Simulation summary

Q: What does transition-state theory on ωB97M-V//r2SCAN+rVV10 give for the reaction O-[C5H10F3Si]* + Hf(NMe2)4 → O-Hf(NMe2)3* + [C5H10F3Si]NMe2 (Hf(NMe2)4 = tetrakis(dimethylamido)hafnium) at a full inhibitor layer of (dimethylamino)dimethyl(3,3,3-trifluoropropyl)silane (bound by SiMe2(C2H4CF3)(NMe2) + H* → SiC5H10F3* + C2H7N; 1.7 per nm²) on amorphous HfO2 with 6.7×10¹⁴ OH/cm² (1.19 nm² cell, gas at 10 Pa) (remark: not checked against measurements; an unconfirmed saddle; one patch of a glass that a learned potential made; other bonds change too; with estimated vibrations)?
A: The lg(k/s⁻¹) for the reaction starting from the adsorbed state, 250 °C is -6.6.